First-principles data

r2SCAN+U gives Cu$_{3}$Ir$_{4}$O$_{12}$ [Im$\bar{3}$, #204] a D(E$_{F}$) of 0.42 per eV per atom.
r2SCAN+rVV10 predicts that TlNpBr$_{4}$ [C2/c, #15] has a net magnetization of 0.22 T.